Q: What does PBEsol on rescaled r²SCAN geometries give for an additional N atom in a-Ti₃₇Al₂₇C₃₆ (in one cell, at the highest saddle of the easiest endless path, with nearby atoms Al 1.84, Ti 2.01, Al 2.08, Ti 2.47 Å away, without zero-point energy) (remark: not checked against measurements; for H in metallic glasses such barriers are mostly above the measured ones; a learned potential made the glass)?
A: The Ea for permeation from N₂(g) per atom is -0.50 eV.

Q: What does r²SCAN+rVV10 give for one W atom on free-standing monolayer InSe with one Se vacancy in the upper face (at the transition state for passing through) (remark: the highest hop lies on one face, not in the crossing)?
A: The N↑ − N↓ is 2 Bohr magnetons and the distance of closest approach between W and In atoms is 2.71 Å.